Calculated properties

compound & space group & system & functional & remark & result \\
\hline
cubic Y2O3 & Ia-3 & Si on Y's site, on the Y site with 6 O neighbours at a mean 2.28 Å, net spin 1 μB at charge 0 and 0 μB at charge -1, in a metastable form at charge 0 & HSE06 + one-dimensional multiphonon theory & it has rearranged away from the named sites; one charge is never the lowest (negative U); such values missed their lab check badly, and real capture can be far faster & electron trapping cross-section at room temperature, direct multiphonon mechanism, trap charge 0 before capture 2.5e-14 cm²; electron trapping cross-section at 150 K, direct multiphonon mechanism, trap charge 0 before capture 2.9e-14 cm²; electron trapping cross-section at 450 K, direct multiphonon mechanism, trap charge 0 before capture 2.4e-14 cm²; electron trapping coefficient at room temperature via direct multiphonon emission, trap charge state 0 prior to capture 4.1e-07 cm³/s; thermal activation energy of σ$_n$ near 300 K, electron capture at q = 0 0.00 eV \\
α-quartz GeO$_2$ & P3$_1$21 & germanium-site boron (BGe), μ$_{tot}$(q = 0) = 1 μB, μ$_{tot}$(q = -1) = 0 μB & r2SCAN + one-dimensional multiphonon theory with HSE06 coupling & one vibration describes it poorly; such values missed their lab check badly, and real capture can be far faster & electron trapping cross-section at room temperature, direct multiphonon mechanism, trap charge 0 before capture 4.4e-20 cm² \\
CuAu-I ordered In$_{0.5}$Ga$_{0.5}$As & P-4m2 & gallium-site palladium (PdGa), μ$_{tot}$(q = +1) = 0 μB, μ$_{tot}$(q = 0) = 1 μB & DD-r2SCAN + one-dimensional multiphonon theory with HSE06 coupling & such values missed their lab check badly, and real capture can be far faster & hole trapping cross-section at room temperature, direct multiphonon mechanism, trap charge 0 before capture 1.7e-14 cm² \\
rutile SnO$_2$ & P4$_2$/mnm & tin-site yttrium (YSn), μ$_{tot}$(q = +1) = 2 μB, μ$_{tot}$(q = 0) = 1 μB & DD-r2SCAN + one-dimensional multiphonon theory with HSE06 coupling & from an extrapolated curve; such values missed their lab check badly, and real capture can be far faster & hole trapping cross-section at room temperature, direct multiphonon mechanism, trap charge 0 before capture 1.1e-14 cm² \\
β-Ga$_2$O$_3$ & C2/m & nitrogen–hydrogen complex (N$_{\mathrm{O}}$–H$_{\mathrm{i}}$), O site with Ga coordination number 3 and average bond distance 1.91 Å, supercell moment 1 μB for charge +3, 0 μB for charge +2, metastable atomic arrangement for charge +2 & HISS + one-dimensional multiphonon theory with HSE06 coupling & the pair isn't bound at some charges; the host also self-traps holes; the repulsion is overstated; such values missed their lab check badly, and real capture can be far faster & hole trapping cross-section at room temperature, direct multiphonon mechanism, trap charge +2 before capture 1.5e-24 cm² \\
HfZrO4 & Pc & Cr on Hf's site, net spin 3 μB at charge -1 and 4 μB at charge -2 & HSE06 + one-dimensional multiphonon theory & such values missed their lab check badly, and real capture can be far faster & electron trapping cross-section at room temperature, direct multiphonon mechanism, trap charge -1 before capture 6.8e-17 cm²; electron trapping cross-section at 150 K, direct multiphonon mechanism, trap charge -1 before capture 2.3e-17 cm²; electron trapping cross-section at 450 K, direct multiphonon mechanism, trap charge -1 before capture 1e-16 cm²; electron trapping coefficient at room temperature via direct multiphonon emission, trap charge state -1 prior to capture 5.9e-10 cm³/s; thermal activation energy of σ$_n$ near 300 K, electron capture at q = -1 0.03 eV \\
alpha-SnO & P4/nmm & vacancy of O, net spin 0 μB at charge +2 and 1 μB at charge +1 & r2SCAN + one-dimensional multiphonon theory with HSE06 coupling & one charge is never the lowest (negative U); the carrier changes its orbital on the way; near or past the s-wave limit, so it only shows fast capture; such values missed their lab check badly, and real capture can be far faster & electron trapping cross-section at room temperature, direct multiphonon mechanism, trap charge +2 before capture 1.9e-13 cm² \\
baddeleyite-type HfO$_2$ & - & nitrogen–nitrogen complex (NO–NO), 4-fold Hf-coordinated O site (mean distance 2.20 Å) and 4-fold Hf-coordinated O site (mean distance 2.20 Å), total magnetic moment 0 μB for q = 0 and 1 μB for q = -1, metastable configuration for q = 0 & HSE06 + one-dimensional multiphonon theory & one charge is never the lowest (negative U); a lower electronic state was found; the carrier changes its orbital on the way; from an extrapolated curve; other routes probably dominate; such values missed their lab check badly, and real capture can be far faster & electron trapping cross-section at room temperature, direct multiphonon mechanism, trap charge 0 before capture 4.1e-19 cm²; electron trapping cross-section at 150 K, direct multiphonon mechanism, trap charge 0 before capture 6e-19 cm²; electron trapping cross-section at 450 K, direct multiphonon mechanism, trap charge 0 before capture 3.1e-19 cm²; electron trapping coefficient at room temperature via direct multiphonon emission, trap charge state 0 prior to capture 3.8e-12 cm³/s; thermal activation energy of σ$_n$ near 300 K, electron capture at q = 0 -0.02 eV \\
zinc blende GaAs & - & platinum interstitial defect (Pt$_{\mathrm{i}}$), μ$_{tot}$(q = +1) = 1 μB, μ$_{tot}$(q = 0) = 0 μB & r2SCAN + one-dimensional multiphonon theory with HSE06 coupling & from an extrapolated curve; near or past the s-wave limit, so it only shows fast capture; such values missed their lab check badly, and real capture can be far faster & hole trapping cross-section at room temperature, direct multiphonon mechanism, trap charge 0 before capture 2.2e-13 cm² \\
4H-SiC & P6$_3$mc & phosphorus–vacancy complex (PC–VC), hexagonal and quasi-cubic C sites, net spin 1 μB at charge +2 and 0 μB at charge +1, metastable configuration at charge +2 & HISS + one-dimensional multiphonon theory with HSE06 coupling & from an extrapolated curve; other routes probably dominate; such values missed their lab check badly, and real capture can be far faster & electron trapping cross-section at room temperature, direct multiphonon mechanism, trap charge +2 before capture 1.9e-23 cm² \\
α-quartz SiO$_2$ & - & aluminum–tin complex (AlSi–SnSi), overall spin moment 2 μB when the defect charge is +1, 1 μB when it is 0, metastable arrangement when it is 0 & r2SCAN + one-dimensional multiphonon theory with HSE06 coupling & one charge would lose its carrier to a band; depends on the cell's size; such values missed their lab check badly, and real capture can be far faster & hole trapping cross-section at room temperature, direct multiphonon mechanism, trap charge 0 before capture 1.3e-19 cm² \\
wurtzite ZnO & P63mc & Cu on Zn's site, net spin 2 μB at charge +1 and 1 μB at charge 0 & r2SCAN + one-dimensional multiphonon theory with HSE06 coupling & from an extrapolated curve; other routes probably dominate; such values missed their lab check badly, and real capture can be far faster & electron trapping cross-section at room temperature, direct multiphonon mechanism, trap charge +1 before capture 1.2e-19 cm² \\